Computed values

LAK predicts that ZrO2 in P42/nmc (-1.6% biaxial strain in the (001) plane) has a theoretical band gap of 4.83 eV. Experimentally, unstrained ZrO2 (tetragonal, P42/nmc) has a band gap of 5.8 eV.

PET-OMat-S+D3(BJ) (machine-learned potential) predicts that ScAlO3 in #12 (-2.25% [100] uniaxial strain) has an energy relative to the unstrained cell of 3.284 meV/atom and a uniaxial stress, positive in tension of -4.082 GPa.